Task: estimate the rev-vdW-DF2 result for the reaction Rh(EtCp)(cod)* + O* → Rh(cyclo[CH2CH2CHCHCH2CHCHCH])(EtCp)* + OH* on Rh(100) (cod: 1,5-cyclooctadiene) (remark: this method puts whole depositions too far uphill; an adsorbed state has a lower form, perhaps behind a barrier; a bond is so stretched that an adsorbate may be little more than its pieces).
Answer: reaction energy (each species adsorbed separately) -2.02 eV

Task: estimate the rev-vdW-DF2 result for the reaction HCOOH* → COOH* + H* on Ru(0001) precovered with 1.3 DMPD per nm² (1.59 nm² cell, dmpd: 2,4-dimethylpentadienyl) (remark: not checked against measurements).
Answer: reaction energy (each species adsorbed separately) -0.78 eV

Task: estimate the optB88-vdW//rev-vdW-DF2 result for the reaction Al(acac)* → Al* + acac* on Al/Cu-terminated θ-CuAl2(101) (acac: acetylacetonate) (remark: this method puts whole depositions too far uphill).
Answer: reaction energy (each species adsorbed separately) 0.15 eV

Task: estimate the rev-vdW-DF2 result for Al(N(CH3)2)Cl_ads → Al(N(CH3)2)_ads + Cl_ads on NiAl(100) (Al termination) (remark: this method puts whole depositions too far uphill).
Answer: reaction energy (each species adsorbed separately) -0.03 eV

Q: What does rev-vdW-DF2//r2SCAN+rVV10 give for the reaction O-AlMeCl* + H → O-AlMe* + HCl (ligand's removal by a hydrogen atom; following O-H* + AlMe2Cl → O-AlMeCl* + CH4; the grafted Al is bonded to one O and one OH of the surface) on SiO2(101) (α-cristobalite, 4.9 single silanols/nm²) (1.63 nm² cell) (remark: not checked against measurements)?
A: The reaction energy (from the separated reactants to the separated products) is 0.79 eV, the reaction energy (from the separated reactants to the adsorbed products, before desorption) is 0.51 eV and the desorption energy of the gaseous product is 0.28 eV.

Q: What does optB88-vdW//rev-vdW-DF2 give for CHCN(a) → CH(a) + CN(a), HfN(100), Hf/N termination (remark: not checked against measurements)?
A: The reaction energy (each species adsorbed separately) is 1.33 eV.

Q: What does rev-vdW-DF2 give for the reaction ZrCpCl* → Zr(Cp)* + Cl* on Al-terminated D023-ZrAl3(110) (remark: this method puts whole depositions too far uphill)?
A: The reaction energy (each species adsorbed separately) is -0.09 eV.

Task: estimate the rev-vdW-DF2 result for the reaction CHC* + O* → C2* + OH* on Ir(100) (remark: not checked against measurements).
Answer: reaction energy (each species adsorbed separately) 0.71 eV

Task: estimate the rev-vdW-DF2 result for the elementary step *SiClF2 → *SiF2 + *Cl on tetragonal-phase MoSi2(110) with mixed Mo/Si termination (remark: not checked against measurements).
Answer: reaction energy (each species adsorbed separately) 0.03 eV

Task: estimate the optB88-vdW//rev-vdW-DF2 result for the reaction TaHCp2* → TaH(Cp)* + (Cp)* on N-terminated ε-TaN(10-11) (remark: this method puts whole depositions too far uphill; an adsorbate's ring lies on the surface, and has nearly left its metal).
Answer: reaction energy (each species adsorbed separately) -0.67 eV

Q: What does RPBE//r2SCAN+rVV10 give for the reaction NH2* → NH* + H* (decomposition of an adsorbed fragment; the group's H moves to a surface Si atom that is two bonds from its site, and its N atom bonds to a surface Si atom that is bonded to its site) at the two atoms of one dimer (Si-NH2 and Si-H) on (001)-(2×1) surface of Si, clean away from the reaction site (2.36 nm² cell) (remark: not checked against measurements)?
A: The reaction energy is 0.86 eV and the reaction energy (to the product, at the best site found) is 0.10 eV.

Task: estimate the r2SCAN+rVV10 result for the etch step (*Ge)GeCl3 + HCl(g) → *GeH + GeCl4(g) (HCl breaking the last Ge-Ge back bond; once the site has reacted with 2 Cl2) on Cl-terminated Si0.5Ge0.5(100)-(2×1) with one Cl per dimer atom (at the Ge that starts bonded to Cl at 2.17, Cl at 2.17, Cl at 2.18 and Ge at 2.57 Å, whose 2.57 Å bond breaks, 1.22 nm² cell) (remark: not checked against measurements; includes the strain of a crowded layer; may include the relief of strain in an etched pit; one random arrangement of the alloy).
Answer: reaction energy (from the separated reactants to the separated products) -1.53 eV, reaction energy (from the separated reactants to the adsorbed products, before desorption) -1.84 eV and desorption energy of the gaseous product 0.31 eV

Task: estimate the rev-vdW-DF2 on r2SCAN+rVV10 geometries result for the reaction Si-H + HCl → Si-Cl + H2 of one molecule with one Si-H bond in a-SiCN:H with 21 at.% H (modeled as Si46N32C26H28) (at one 1.49 Å bond picked for a low transition state and for a low product, with the attacked Si bonded to 1 H, 2 N and 1 C, and the leaving H to 1 Si) (remark: the same calculation in r2SCAN+rVV10 missed its lab check on reaction energies; the glass is a bond-switching model; this glass's gap and easiest reactions may be those of defects).
Answer: reaction energy (from the free gas and the empty glass, with the by-product removed to the gas, negative if favourable) -1.15 eV

Q: What does r2SCAN+rVV10//rev-vdW-DF2 give for the reaction Ru(CH3C(O)CHC(CH2)O)(acac)* → Ru(acac)* + CH3C(O)CHC(CH2)O* on Al/Ru-terminated RuAl(110) (acac: acetylacetonate) (remark: this method puts whole depositions too far uphill; the slab's lower magnetic state isn't used)?
A: The reaction energy (each species adsorbed separately) is -0.28 eV.

Task: estimate the RPBE//rev-vdW-DF2 result for the reaction Al(N(CH3)2)3I* → Al(N(CH3)2)2I* + N(CH3)2* on Al/Cu-terminated η2-CuAl(001) (axes b < c < a) (remark: this method puts whole depositions too far uphill).
Answer: reaction energy (each species adsorbed separately) -0.57 eV

Task: estimate the r2SCAN+rVV10//rev-vdW-DF2 result for the elementary step SiH3Cl* → SiH3* + Cl* on NiSi2(111) (Si termination) with PF3 pre-adsorbed at 1.7 per nm² (1.15 nm² cell) (remark: not checked against measurements; an adsorbed state may be short-lived).
Answer: reaction energy (each species adsorbed separately) -1.18 eV